{"compound": "ScTi5", "space_group": "P-62m", "system": "lattice parameters set to ScZr5 values", "method": "DFT-HSE06", "remark": "without LO-TO splitting", "highest phonon wavenumber at q = 0 (without LO–TO splitting) [cm-1]": 217}